Sc4SnC2Sb in P-6m2, #187; r2SCAN; band centre from the Fermi level (filled shells, C 2p): -2.21 eV; electrons per atom (filled shells, Sb 5s): 1.7; band centre from the Fermi level (filled shells, Sb 5s): -9.69 eV; electrons per atom (filled shells, Sb 5p): 3.6; band centre from the Fermi level (filled shells, Sb 5p): -3.20 eV
GeNbTe4 in Cmc21, #36; r2SCAN+rVV10; band centre from the Fermi level (filled shells, Te 5s): -11.57 eV; electrons per atom (filled shells, Te 5p): 4.1; band centre from the Fermi level (filled shells, Te 5p): -3.27 eV
HfTiCSe in R3m, #160; r2SCAN; band centre from the Fermi level (filled shells, Se 4p): -4.97 eV
Ge5SbTe4 in I4/mmm, #139; r2SCAN+rVV10; band centre from the Fermi level (filled shells, Sb 5p): -3.06 eV; electrons per atom (filled shells, Te 5s): 1.8; band centre from the Fermi level (filled shells, Te 5s): -11.49 eV; electrons per atom (filled shells, Te 5p): 4.1; band centre from the Fermi level (filled shells, Te 5p): -3.21 eV
Tl3ScPu3S8 (thallium scandium plutonium sulfide) in R-3m, #166; r2SCAN+rVV10; band centre from the Fermi level (filled shells, Pu 5f): -1.31 eV; electrons per atom (filled shells, S 3p): 4.5; band centre from the Fermi level (filled shells, S 3p): -2.95 eV
Ba3La3ScTe8 (barium lanthanum scandium telluride) in R-3m, #166; r2SCAN+rVV10; band centre from the Fermi level (filled shells, Sc 3d): -3.13 eV; electrons per atom (filled shells, Te 5s): 1.7; band centre from the Fermi level (filled shells, Te 5s): -11.71 eV; electrons per atom (filled shells, Te 5p): 4.8; band centre from the Fermi level (filled shells, Te 5p): -3.40 eV
LiYbCu2P2 (lithium ytterbium copper phosphide) in P-3m1, #164; r2SCAN; band centre from the Fermi level (filled shells, P 3p): -3.48 eV
BaEuPBr in R3m; r2SCAN+rVV10; band centre from the Fermi level (filled shells, P 3p): -1.92 eV; electrons per atom (filled shells, Br 4p): 5.5; band centre from the Fermi level (filled shells, Br 4p): -5.65 eV
CsTlSb in P-1; r2SCAN+rVV10; band centre from the Fermi level (filled shells, Sb 5s): -8.80 eV; electrons per atom (filled shells, Sb 5p): 3.6; band centre from the Fermi level (filled shells, Sb 5p): -2.11 eV
PuSb in P4/mmm; r2SCAN+rVV10; band centre from the Fermi level (filled shells, Sb 5p): -2.43 eV
Ba2BiSnS5 (barium bismuth tin sulfide) in Cmc21, #36; r2SCAN+rVV10; band centre from the Fermi level (filled shells, Sn 5s): -7.99 eV; electrons per atom (filled shells, Sn 5p): 2.0; electrons per atom (filled shells, S 3p): 5.0; band centre from the Fermi level (filled shells, S 3p): -3.55 eV
Sc4GaSiC2 in P-6m2; r2SCAN; band centre from the Fermi level (filled shells, Si 3p): -1.89 eV; electrons per atom (filled shells, C 2p): 3.5; band centre from the Fermi level (filled shells, C 2p): -1.70 eV
TiTa2VC4 in P2/m; r2SCAN; band centre from the Fermi level (filled shells, C 2p): -4.41 eV
La4PTe3 in Cmmm, #65; r2SCAN+rVV10; band centre from the Fermi level (filled shells, Te 5s): -12.01 eV; electrons per atom (filled shells, Te 5p): 4.4; band centre from the Fermi level (filled shells, Te 5p): -3.77 eV
Hf2GaSb3 (hafnium gallium antimonide) in P-4m2, #115; r2SCAN; band centre from the Fermi level (filled shells, Sb 5s): -9.47 eV; electrons per atom (filled shells, Sb 5p): 3.4; band centre from the Fermi level (filled shells, Sb 5p): -3.02 eV
Hf4Nb2C3P3 in C2/c, #15; r2SCAN; band centre from the Fermi level (filled shells, P 3p): -3.42 eV
neptunium monoantimonide (NpSb) in P4/mmm, #123; r2SCAN+rVV10; band centre from the Fermi level (filled shells, Sb 5p): -2.89 eV
Y3HfSb4 (yttrium hafnium antimonide) in P2/c, #13; r2SCAN+rVV10; band centre from the Fermi level (filled shells, Sb 5p): -3.01 eV
Cs3RbPu2Br9 (cesium rubidium plutonium bromide) in C2/m, #12; r2SCAN+U; band centre from the Fermi level (filled shells, Pu 5f): -1.41 eV; electrons per atom (filled shells, Br 4p): 5.5; band centre from the Fermi level (filled shells, Br 4p): -4.38 eV
GdNiBC in P4/nmm, #129; r2SCAN; band centre from the Fermi level (filled shells, B 2p): -4.55 eV; electrons per atom (filled shells, C 2p): 3.2; band centre from the Fermi level (filled shells, C 2p): -2.77 eV
NaEu2Te3 in C2/c; r2SCAN+rVV10; band centre from the Fermi level (filled shells, Te 5p): -1.66 eV
InTiS2 (indium titanium sulfide) in C2/m, #12; r2SCAN; band centre from the Fermi level (filled shells, S 3p): -3.91 eV
Dy3PbC (dysprosium lead carbide) in Pm-3m, #221; r2SCAN; band centre from the Fermi level (filled shells, C 2p): -2.58 eV
Cs3NaU2Se6 (cesium sodium uranium selenide) in C2/m, #12; r2SCAN+rVV10; band centre from the Fermi level (filled shells, Se 4p): -2.58 eV